DFT results

When an ordered alloy with Be substituting for 1 of 16 Si atoms in Si (Fd-3m, #227) (neutral Si15Be supercell, space group F-43m, uniaxial tension along [111], all other stress components relaxed) is calculated with DFT (PBEsol) (remark: not checked against measurements; earlier instabilities weren't tested), the ideal tensile strength (first peak of the true stress) is 21.0 GPa, the engineering tensile strain at the peak stress is 22.5 % and the change in the ideal tensile strength from the pure host's is 3.9 %.
When a Ta-on-In substitution in bixbyite In2O3 (C2 site of the In sublattice, net charge +2, ignoring scattering by free electrons and holes) is calculated with HSE06 (partly with r2SCAN force constants) + T-matrix and Boltzmann transport (remark: the same calculation in r2SCAN missed its lab check on dopants that give free carriers; the defect's scattering is probably a little low), the lattice thermal conductivity at 300 K (1e17 defects/cm³) is 12.8 W/(m K), the lattice thermal conductivity at 300 K (1e18 defects/cm³) is 12.7 W/(m K), the lattice thermal conductivity at 300 K (1e19 defects/cm³) is 12.6 W/(m K), the lattice thermal conductivity at 300 K (1e20 defects/cm³) is 11.5 W/(m K) and the lattice thermal conductivity at 300 K (1e21 defects/cm³) is 7.91 W/(m K).
We ran LC-ωPBE-D3(BJ)/SMD//B3LYP-D4 on the aqueous cleavage of the B-O bond of [B(OH)2F-OSiH3]⁻ (a cluster model of borosilicate glass) by H3PO4 (3 further explicit waters, etchant at 1 mol/L, dissociative path) (remark: this method missed its lab check; the change with temperature is unreliable) and found that its log10 of the Eyring rate per bond in s⁻¹ (80 °C, 1 mol/L of etchant) is 5.6 and its log10 of the Eyring rate per bond in s⁻¹ (160 °C, 1 mol/L of etchant) is 5.1.
We ran hybrid DFT (HSE06) on an Y-on-Si substitution in alpha-quartz SiO2 (ground-state structure at each charge state q) (remark: the supercell may bias an open shell's anisotropy; not checked against measurements) and found that its slope of the formation energy with tensile biaxial strain in the (001) plane (charge 0) is -98 meV/%, its slope of the formation energy with tensile strain under uniaxial stress along [100] (charge 0, minimum over orientations) is -104 meV/% and its slope of the formation energy with tensile strain under uniaxial stress along [100] (charge 0, maximum over orientations) is 33 meV/%.
We ran BEEF-vdW on rescaled rev-vdW-DF2 geometries on N_Mo in the outermost atomic layer of Mo(100) (structural relaxation displaces nitrogen from the site) (remark: the same calculation in rev-vdW-DF2 missed its lab check on pure metals; metastable, as the impurity lies lower away from the site) and found that its substitution energy (N taken from gaseous NH3 minus 3/2 H2, Mo returned to solid Mo) is -0.27 eV and its segregation energy (from the like site 4.6 Å deep, negative if this site is favored) is -2.92 eV.
When an ordered alloy with P substituting for 1 of 8 As atoms in GaAs (F-43m, #216) (neutral Ga8As7P supercell, space group F-43m, uniaxial tension along [111], all other stress components relaxed) is calculated with HSE06 on r2SCAN geometries (remark: on a coarse k-mesh that may miss the band edges), the band gap (from the highest filled to the lowest empty level, so zero if the guest adds carriers, at r2SCAN's highest stress) is 0.23 eV.
When a free-standing (011) slab of polar orthorhombic (Pca21) Hf0.5Zr0.5O2 with 8 cation layers (c as the polar axis, Hf layers alternating with Zr layers, each surface carrying 1 adsorbed NH3 per 37 Å²) is calculated with r2SCAN+rVV10 (remark: not checked against measurements; it may have no barrier to the lower form; sensitive to the arrangement of H; only metastable), the vacuum level at the polarization's positive face minus that at its negative face is -2.07 eV.
We ran r2SCAN+rVV10 on trichloro(cyclopentadienyl)hafnium adsorbed on a full inhibitor layer of aniline (bound by aniline → C6H6N* + ½ H2; 2.0 per nm²) on clean W(110) (1.48 nm² supercell) (remark: not checked against measurements; the adsorbed precursor has a lower state, perhaps behind a barrier) and found that its molecular adsorption energy (negative if bound) is -1.10 eV.
When the reaction O-H* + ZrCp(NMe2)3 → O-Zr(C5H5)(NMe2)2* + HNMe2 (first ligand exchange) on hydroxylated monoclinic ZrO2(-111) with 4.5×10¹⁴ cm⁻² bridging OH groups (1.33 nm² surface cell) is calculated with r2SCAN+rVV10 (remark: a more strongly bound state lies off this path), the zero-point correction to the adsorption energy before reaction is 0.03 eV.
We ran rev-vdW-DF2 on CH2OH adsorbate on Ru/Si-terminated RuSi(110) in the CsCl structure (remark: this method missed its lab check) and found that its formation energy (against CH4(g), H2O(g) and H2(g)) is 1.33 eV.
When the reaction cyclo[C(CH2CH3)(SiI2)CHCHCHCH]* → (EtCp)* + SiI2* on Si-terminated CoSi2(111) is calculated with RPBE//rev-vdW-DF2 (remark: not checked against measurements), the reaction energy (each species adsorbed separately) is -0.57 eV.
When a Gd-on-Si substitution in 3C-SiC (F-43m, #216) (defects of charge -1, ignoring scattering from mobile carriers) is calculated with r2SCAN + T-matrix and Boltzmann transport (remark: this method missed its lab check on dopants that give free carriers; the defect's scattering is probably a little low), the lattice thermal conductivity at 300 K (1e17 defects/cm³) is 500 W/(m K), the lattice thermal conductivity at 300 K (1e18 defects/cm³) is 473 W/(m K), the lattice thermal conductivity at 300 K (1e19 defects/cm³) is 367 W/(m K) and the lattice thermal conductivity at 300 K (1e20 defects/cm³) is 169 W/(m K).
When an O atom (bonded to 2 In, 1 Ga and 1 Zn; 2.67 Å from the defect) at interstitial H (charge -1; as H on metal; nearest metals Zn at 1.6 Å, In at 1.9 Å, Zn at 2.6 Å, Ga at 3.0 Å and In at 3.3 Å) in non-crystalline InGaZnO4 is calculated with HSE06 on r2SCAN geometries (remark: such values missed their lab check; a learned potential made the glass; usually not the lowest form at this charge), the quadrupole coupling C_Q of ¹⁷O is -2.60 MHz.
When a lone aluminum adatom at an A step on Al(111) whose edge has silicon in every second site is calculated with transition-state theory on RPBE with r2SCAN+rVV10's prefactor (remark: the same calculation in r2SCAN+rVV10 missed its lab check on barriers; the adatom is metastable, as it's lower once it enters or rearranges the surface; the added element's arrangement is assumed), the rate per path of descending the step by a hop (25 °C) is 2.2e+07 s⁻¹, the rate per path of descending the step by a hop (100 °C) is 2.8e+08 s⁻¹, the rate per path of descending the step by a hop (250 °C) is 5.3e+09 s⁻¹ and the rate per path of descending the step by a hop (400 °C) is 2.7e+10 s⁻¹.
We ran rev-vdW-DF2 on r2SCAN+rVV10 geometries on one HCl molecule in hydrogenated amorphous silicon carbonitride (a-SiCN:H, 39 at.% H, Si36N22C28H54 cell) (lowest-energy solute site in one amorphous cell, centred 2.69 Å from the nearest atom of the solute-free host, minimum solute–host separation r(H–H) = 1.48 Å) (remark: not checked against measurements; the glass is a bond-switching model; for the intact gas, which may also react with the glass) and found that its solution energy (from the free gas, negative if bound) is -0.48 eV.
We ran DFT (r2SCAN) on interstitial hydrogen in amorphous gallium zinc oxide (Ga:Zn = 5:1) (E_F at CBM, ½H2 as reference state, 174-atom structure no. 3) (remark: a learned potential made the glass; the activation energy is too high, to judge by measurements) and found that its lowest formation energy plus long-range migration barrier (charge +1) is 0.84 eV.